Crystal, Symmetry, System, Method, Remark, Result, experiment
cesium rubidium bismuth antimonide (CsRbBiSb), "P212121, No. 19", -, r2SCAN+rVV10, -, formation energy -0.54 eV per atom, -
zinc blende GeSi, -, temperature: 300, Boltzmann equation in r2SCAN, -, "mean lattice thermal conductivity in r2SCAN at 300 K 136.6 W/(m K); lattice thermal conductivity in its worst direction at 300 K by the Boltzmann equation in r2SCAN 136.61 W/(m K); ratio of the best direction's lattice thermal conductivity to the worst's at 300 K by the Boltzmann equation in r2SCAN 1.00; mean width of the phonons, as a share of their frequency, at 300 K by the Boltzmann equation in r2SCAN 0.16 %; share of the lattice thermal conductivity that is tunnelling between modes at 300 K by the Boltzmann equation in r2SCAN 0.23 %", -
Hg3Te2I2 (310), "I213, No. 199", -, r2SCAN+rVV10, perhaps lowered by a distortion, surface energy 0.31 J/m², -
3C-SiC, -, -, r2SCANh, -, theoretical least direct gap 5.73 eV; density 3.24 g/cm³; energy above competing phases -316 meV/atom, "smallest direct gap 6.0 eV (3C, 298 K), density 3.21 g/cm³ (β (3C), 293 K)"
Pb4CuSe4Br, "P3m1, No. 156", -, HSEsol, -, formation energy -0.57 eV per atom, -
yttrium tin sulfide (Y2SnS4), "R-3m, No. 166", -, r²SCAN, -, formation energy -1.74 eV per atom, -
WO3, Cc, -, r2SCAN+U, without LO-TO splitting, highest zone-center phonon frequency 1005 cm⁻¹, -
sodium gallium arsenide (NaGa2As2), "R-3m, No. 166", -, r²SCAN, -, formation energy -0.43 eV per atom, -
rhodium iridium sulfide (RhIrS3), "R-3, No. 148", temperature: 300, "Boltzmann equation in PET-MAD, on a structure that the potential relaxed and DFT didn't", -, share of the lattice thermal conductivity that is tunnelling between modes at 300 K by the Boltzmann equation in a learned potential 1.93 %; share of the heat-carrying phonons' scattering that is by four-phonon collisions at 300 K by the Boltzmann equation in a learned potential 1.7 %; free path beyond which half of the heat is carried at 300 K by the Boltzmann equation in a learned potential 180.7 nm; lattice thermal conductivity along a at 300 K by the Boltzmann equation in a learned potential 15.54 W/(m K); lattice thermal conductivity along b at 300 K by the Boltzmann equation in a learned potential 15.54 W/(m K); lattice thermal conductivity along c at 300 K by the Boltzmann equation in a learned potential 15.94 W/(m K), -
Ca2As2O7, "Imma, No. 74", -, G0W0@r2SCAN (with r2SCAN's spin-orbit coupling added), -, theoretical least direct gap by G0W0 with spin-orbit coupling 4.18 eV; theoretical excess of the least direct gap over the band gap by G0W0 with spin-orbit coupling 0.32 eV, -
CuGe3Si, P-3m1, -, r²SCAN, -, formation energy 0.01 eV per atom, -
cesium sodium indium antimonide (Cs2NaInSb2), "Ibam, No. 72", temperature: 300, Boltzmann equation in r2SCAN+rVV10, -, "mean lattice thermal conductivity in r2SCAN with dispersion forces at 300 K 1.2 W/(m K); lattice thermal conductivity in its worst direction at 300 K by the Boltzmann equation in r2SCAN 0.61 W/(m K); ratio of the best direction's lattice thermal conductivity to the worst's at 300 K by the Boltzmann equation in r2SCAN 2.78; mean width of the phonons, as a share of their frequency, at 300 K by the Boltzmann equation in r2SCAN 1.95 %; share of the lattice thermal conductivity that is tunnelling between modes at 300 K by the Boltzmann equation in r2SCAN 5.42 %", -
Zr2H3S2, "R3m, No. 160", -, r²SCAN, the magnetic order is undecided, net magnetic moment 0.04 μB per atom, -
Ba4PbBi2SnO12, "R-3, No. 148", -, r²SCAN, -, density 7.81 g/cm³; cohesive energy 4.72 eV/atom; states at Fermi level 0.105 per eV per atom, -
Al5BiSb4, R3m, -, DD-RSH-CAM with spin-orbit coupling, -, theoretical band gap 1.00 eV, -
titanium germanide (TiGe), "Cmcm, No. 63", spin-orbit: if heavy, linear response in r2SCAN, -, electron-phonon coupling λ 0.31, -